First-principles data

We ran PBE on Va_Si^0 in sinoite (disilicon dinitride oxide) (30-atom cell) and found that its calculated largest eigenvalue gap in the neighborhood of the Fermi level is 4.182 eV and its calculated occupied-unoccupied gap is 0.252 eV. When hexagonal InGaSeTe (P-6m2) is calculated with LDA, the calculated largest eigenvalue gap in the neighborhood of the Fermi level is 0.218 eV and the calculated occupied-unoccupied gap is 0.218 eV. When In_As^0 (site 2 of 2) in monoclinic In4AlP3As2 (Cm) (30-atom cell) is calculated with PBEsol, the mean radial displacement of the defect's first coordination shell (positive outward) is 0.108 angstrom and the displacement d_max of the most displaced host atom is 0.237 angstrom. When triclinic PdPtSe2S2 (P-1) is calculated with PBEsol, the directionally averaged hole effective mass (harmonic mean) is 0.668 mₑ and the E_mix (ref. PdSeS and PtSeS, both P21/c) is 0.902 meV atom⁻¹. When tetragonal MgCd4Se5 (I-4m2) is calculated with PBE+D3(BJ), the calculated E_g is 1.08 eV. We ran HSEsol on a 2D slab of rhombohedral zinc gallium sulfide (ZnGa2S4) (R-3m) (1 layer) and found that its E_vac − E_CBM is 3.68 eV. We ran PBE on the (001) surface of orthorhombic MgHf2O5 (Cmcm) (15.7 Å film) and found that its calculated direct band gap is 3.843 eV. When Li_i^0 in tetragonal Li5VP2O9 (I4/mcm) (34-atom cell) is calculated with PBE, the calculated largest eigenvalue gap in the neighborhood of the Fermi level is 2.967 eV and the calculated occupied-unoccupied gap is 0.000 eV.